Within AM05, AgAlSiSe₄ in I4̄ is found to have a computed E_gap of 1.84 eV.

BeAg₂SnTe₂Se₂ in C2 was studied in DFT (PBEsol), where its formation energy per atom equals -0.23 eV/atom.

Ta₂Pd in Fmmm was studied in DFT (PBEsol), where its resistivity ρ at 300 K equals 17.6 μΩ-cm.

Mn2NiPt9 in P-3m1 (+1.6% biaxial strain in the (0001) plane) was studied in PET-OMat-S (machine-learned potential) (remark: without LO-TO splitting), where its top zone-centre optical mode equals 205 cm-1.

Within DFT (r2SCAN), Ta₂Nb₂W₄BC₃ in Cm is found to have a near-Fermi-level density of states (DOS, window half-width ≈ 0.4 eV) of 0.363 states/eV per atom, a highest phonon frequency at q = 0 for the cell used in the calculation of 741.5 cm-1 and an enthalpy of mixing ΔH_mix from the Pm end members TaNbW₂C₂ and TaNbW₂B₂ of -29.16 meV per atom.

Within DFT-LDA, CoRuAu₂ in I4̄m2 is found to have a near-Fermi-level density of states (DOS, window half-width ≈ 0.2 eV) of 1.190 states/eV per atom, an average v_F of 2.324 10⁵ m/s, an electron spin polarization in an energy window around E_F of -14.86 % and a largest atomic spin magnetic moment of 1.653 μ_B.

SnPbGe₂CSi₃ in Pm was studied in DFT (PBEsol), where its K_0 equals 67 GPa.

Within PBEsol+SOC, CaFe₂Si₂ in I4/mmm (+2% strain along [100], no Poisson relaxation) is found to have a computed E_gap of 0.00 eV.

Y₂TiIn₂ in Immm (cell parameters taken from Y₂ScIn₂) was studied in DFT-LDA, where its near-Fermi-level density of states (DOS, window half-width ≈ 0.2 eV) equals 1.276 states/eV per atom, its electron spin polarization in an energy window around E_F equals 14.73 % and its largest atomic spin magnetic moment equals 1.015 μ_B.

Within PET-OMat-S (machine-learned potential), MnP-type ZrTe is found to have a lowest Γ-point phonon frequency excluding acoustic modes (imaginary reported as negative) of 79.73 cm-1.

Within PBE0, SrAg₂S₂ in I4/mmm (cell parameters taken from BaAg₂S₂) is found to have a computed E_gap of 1.96 eV.

Ba₃Se₂Te in P3̄m1 was studied in B3LYP+SOC, where its computed E_gap equals 2.60 eV.